Simulation summary

* Ag2SeTe2 (P-1, #2), neutral vacant tellurium site (3-fold site), vs. pure elements, 30 atoms/cell: PET-MAD-S 1.6 (machine-learned potential) energy of formation 0.6 eV
* As2CoMo(10-10) slab (P6_3/mmc, #194), 5.9 Å thick film: DFT-PBEsol density of states within about 0.2 eV of the Fermi energy 0.908 states/eV per atom
* O4Pb3 (Pbam, #55), gallium substitutional on lead (site 2 of 2), 1-in-12 replacement: DFT (LDA) ΔE_sub -0.1 eV
* Cd5MgTe6(010) slab (Cm, #8), 6.9 Å thick film: MACE-MPA-0 (machine-learned potential) surface energy 0.2 J/m²